Simulation summary

gas-phase reaction HfI2 → HfI + I; PBE0-D3(BJ); Hf-I bond length to the leaving ligand in the reactant 2.672 Å; Σ(Wiberg-Mayer bond orders) to the leaving ligand 1.07; relaxed force constant of the dissociating bond 165 N/m; Bader charge of the leaving ligand in the reactant -0.60 e; vertical bond dissociation energy, electronic energy only 416 kJ/mol